{"formula": "Heusler NbCo2Al", "sg": "Fm-3m", "xc": "PET-OMat-S (machine-learned potential)", "formation energy [eV per atom]": -0.42}
{"formula": "Ca3W2N6", "sg": "No. 139", "case": "(001) in-plane biaxial strain of +1%", "xc": "PET-OMat-S (machine-learned potential)", "volume [Å³ per atom]": 13.9}
{"formula": "MnFeAu4Pd3", "sg": "No. 2", "case": "P-1 atomic arrangement with 100% mixed pairs", "xc": "DFT-r2SCAN", "formation energy [eV per atom]": -0.20}
{"formula": "Pb3Ge12Si", "sg": "No. 160", "xc": "PET-MAD-S 1.6 (machine-learned potential)", "shear modulus (Hill average) [GPa]": 27.83, "Young's modulus (Hill average) [GPa]": 71.16, "elastic constant C11 [GPa]": 92.03, "elastic constant C12 [GPa]": 33.87, "elastic constant C13 [GPa]": 31.47, "elastic constant C33 [GPa]": 104.8}
{"formula": "CSe", "sg": "Pnma", "xc": "r2SCAN+rVV10", "volume [Å³ per atom]": 26.6}
{"formula": "TaIn2O4", "sg": "No. 74", "xc": "DFT-r2SCAN", "volume [Å³ per atom]": 15.9}
{"formula": "Mg2ScAl", "sg": "No. 139", "xc": "DFT-PBEsol", "volume [Å³ per atom]": 20.5}
{"formula": "NbRu4Al", "sg": "F-43m", "xc": "DFT-r2SCAN", "Poisson's ratio (Hill average)": 0.410, "longitudinal speed of sound in a polycrystal [km/s]": 5.735, "transverse speed of sound in a polycrystal [km/s]": 2.240, "elastic Debye temperature [K]": 305.8}
{"formula": "HfPdMnGa", "sg": "No. 216", "xc": "DFT-PBEsol", "calculated band gap [eV]": 0.00}
{"formula": "AgBGeSe4", "sg": "I-4", "xc": "DFT-HSE06", "calculated smallest direct gap [eV]": 2.518, "median energy of the optical transitions [eV]": 5.668}
{"formula": "TiRh3", "sg": "No. 221", "xc": "SCAN", "calculated band gap [eV]": 0.00, "measured": "band gap = 0 eV (a metal, no gap)"}
{"formula": "Mg4RuAu3", "sg": "No. 123", "xc": "DFT-PBEsol", "formation energy [eV per atom]": -0.39}
{"formula": "Hf3PbO", "sg": "Cmcm", "case": "-3% biaxial strain in the (010) plane, other dimensions held", "xc": "DFT-PBEsol", "calculated band gap [eV]": 0.00}
{"formula": "SrMgPd2Hg", "sg": "No. 119", "case": "with the lattice vectors of SrMgPd2Zn", "xc": "DFT-r2SCAN", "density of states within about 0.2 eV of the Fermi level [states/eV per atom]": 0.335, "shear modulus (Hill average) [GPa]": 20.50, "Young's modulus (Hill average) [GPa]": 57.41, "elastic constant C11 [GPa]": 113.6, "elastic constant C12 [GPa]": 69.37, "elastic constant C13 [GPa]": 98.46}
{"formula": "C12H8AgN5O3", "sg": "No. 5", "case": "at a pressure of 4 GPa", "xc": "r2SCAN+D3(BJ)-ATM", "mean electron effective mass [electron masses]": 1.80}
{"formula": "CuAuInAlTe4", "sg": "I-4", "case": "+0.8% biaxial strain in the (110) plane", "xc": "HISS", "volume [Å³ per atom]": 30.2}
{"formula": "NiPdSe2", "sg": "Pnnm", "xc": "DFT-HSE06", "remark": "doubtful: it includes the strain energy of another functional's geometry", "formation energy [eV per atom]": -0.30}
{"formula": "CS14", "sg": "No. 166", "xc": "HSE06+D3", "mean electron effective mass [electron masses]": 0.67}
{"formula": "BeSe2", "sg": "No. 194", "case": "at a pressure of 2 GPa", "xc": "rMS-RPBEl", "density of states within about 0.2 eV of the Fermi level [states/eV per atom]": 0.132, "enthalpy relative to the Pnnm structure [meV/atom]": 75.78}
{"formula": "MgZn3Se2Te2", "sg": "No. 65", "case": "with the lattice vectors of MgCd3Se2Te2", "xc": "DFT-HSE06", "calculated band gap [eV]": 0.00}
{"formula": "Sr2Ge3S8", "sg": "No. 12", "xc": "DFT (LDA)", "hole mass (harmonic mean over directions) [m_e]": 0.965}
{"formula": "Ga4NP3", "sg": "P3m1", "case": "at 3 GPa", "xc": "DFT-PBEsol", "calculated band gap [eV]": 0.00}
{"formula": "C4H12F4O2Se2Sn2", "sg": "No. 2", "case": "at a pressure of 0.5 GPa", "xc": "DD-r2SCANH", "calculated band gap [eV]": 6.25}
{"formula": "TiFeGa", "sg": "No. 107", "case": "with the lattice vectors of VFeGa", "xc": "BLYP", "density of states within about 0.2 eV of the Fermi level [states/eV per atom]": 1.037, "mean Fermi velocity [10⁵ m/s]": 2.005}